Task: estimate the PBEsol result for Cd3MgS2Se2 (No. 65) (+1% uniaxial strain along [010], other dimensions held).
Answer: calculated energy gap 0.00 eV

Q: What does N12-SX give for In2SSeTe (No. 6)?
A: The calculated energy gap is 1.03 eV.

Q: What does r2SCAN+D3(BJ)-ATM give for SnVS4 (No. 164)?
A: The calculated energy gap is 0.00 eV.

Task: estimate the HSE06 result for CdSc4Sb4Se (R3m) (on the lattice of CdAl4Sb4Se).
Answer: calculated energy gap 1.49 eV